First-principles data

InGaSTe2, sheet; LDA; density of states within about 0.2 eV of the Fermi level: 0.376 states/eV per atom
ordered Ba3Si0.5Ge0.5O5 (I-42m), +1% biaxial strain in the (110) plane, other dimensions held; MACE-MPA-0 (machine-learned potential); energy relative to the unstrained cell: 1.749 meV/atom; mean in-plane stress, positive in tension: 1.526 GPa
TiF2Br2 (Cmmm); HSE06; computed smallest direct gap: 1.845 eV
CaB2SnO6 (R-3), at 8 GPa; PBE; hole mass (harmonic mean over directions): 2.484 m_e
Bi2Sb4Se6Te3, sheet, +2.4% biaxial strain in its plane; PBE; electron affinity: 5.10 eV
cubic LaAlO3 (Pm-3m), at 9 GPa; GW (G0W0@PBE); computed band gap: 4.91 eV; vs expt.: LaAlO3 (perovskite) at ambient pressure: band gap 5.6 eV (d-state bandgap)
ZrTi4N5 (R-3m), +0.8% biaxial strain in the (0001) plane; MACE-MPA-0 (machine-learned potential); energy relative to the unstrained cell: 1.805 meV/atom; mean in-plane stress, positive in tension: 3.553 GPa
Ba2InVO6 (P4/mmm); PBEsol (remark: without LO-TO splitting); highest zone-center phonon: 733 cm⁻¹
TiSSe, sheet, +1% biaxial strain in its plane; PET-OMat-S (machine-learned potential); energy relative to the unstrained cell: 1.574 meV/atom; mean in-plane stress, positive in tension: 0.706 N/m
GeVS2Se2, sheet, on the lattice of TiVS2Se2; PBEsol; density of states within about 0.2 eV of the Fermi level: 0.400 states/eV per atom; spin polarisation near the Fermi level: 13.87 %
MgCu4S5 (R3m); MACE-MPA-0 (machine-learned potential); lowest optical phonon at the zone centre (negative if imaginary): 32.33 cm⁻¹
Ge2MnTe4, sheet; PBEsol (remark: doubtful); work function: 4.05 eV
Ni2Co3Al3 (P4mm); MACE-MPA-0 (machine-learned potential); volume: 12.0 Å³ per atom
Hf3TiN4 (Pm-3m), +1.5% biaxial strain in the (001) plane; PBE; volume: 11.6 Å³ per atom
Janus SnSSe (P3m1), +1% biaxial strain in the (0001) plane, other dimensions held; r2SCAN+D3(BJ); energy relative to the unstrained cell: 2.268 meV/atom; mean in-plane stress, positive in tension: 1.506 GPa
Ge2ZrSnO6 (R3m), +1% biaxial strain in the (10-10) plane; LDA; energy relative to the unstrained cell: 1.316 meV/atom; mean in-plane stress, positive in tension: 1.714 GPa